At the SevenNet-0 (machine-learned potential) level, ZnMgS2 in Cm shows a ΔH_f of -1.10 eV atom⁻¹.